CsSrIrH₆ [#216]; PBEsol; formation energy -0.49 eV/atom
CdZn₃Se₃Te [#25], +1.2% strain applied along the [010] axis; Stillinger-Weber (force field) (remark: without LO-TO splitting); highest Γ-point phonon frequency 316 cm-1
Au₂ZnSnS₄ [#121]; r²SCAN; formation energy -0.32 eV/atom
TiNb₂Fe₂Pd [#107]; MACE-MPA-0 (machine-learned potential); polycrystalline transverse sound velocity 2.219 km s⁻¹; Θ_D (elastic) 304.0 K